DFT results

crystal  case  theory  remark  result
cubic BN (F-43m) doped with Si on 3.12% of the N sites (2.7×10²¹ cm⁻³)  neutral dopants in a periodic supercell, lattice constants fixed at the undoped r2SCAN values, 3m site symmetry, without SOC  HSE06 on r2SCAN geometries  not checked against measurements; another form is close in energy, and other methods may prefer it  theoretical mean energy of the second-lowest minority-spin impurity band in the gap above the valence band edge 3.64 eV; theoretical bottom of the second-lowest minority-spin impurity band in the gap above the valence band edge 3.49 eV; theoretical top of the second-lowest in-gap impurity band (minority spin) vs. VBM 3.91 eV; occupation fraction of the 2nd-lowest minority-spin gap-state band 0.0 %; Si character of the second-lowest minority-spin in-gap impurity band 28 %; projected weight on the silicon dopant's neighbours of the second-lowest minority-spin impurity band in the band gap 34 %
Tl-doped 4H-SiC (P6₃mc, 3.0×10²¹ cm⁻³, 6.25% of Si sites substituted)  uncharged dopants in a regular array, each on a hexagonal site next to 4 carbon atoms, r2SCAN lattice as before doping, 3m symmetry at the dopant, SOC ignored  HSE06 on r2SCAN geometries  not checked against measurements; another form is close in energy, and other methods may prefer it; the valence band edge is ill-defined  theoretical mean energy of the second-lowest minority-spin impurity band in the gap above the valence band edge 0.96 eV; theoretical bottom of the second-lowest minority-spin impurity band in the gap above the valence band edge 0.19 eV; theoretical top of the second-lowest in-gap impurity band (minority spin) vs. VBM 1.42 eV; occupation fraction of the 2nd-lowest minority-spin gap-state band 22 %; Tl character of the second-lowest minority-spin in-gap impurity band 23 %; projected weight on the thallium dopant's neighbours of the second-lowest minority-spin impurity band in the band gap 55 %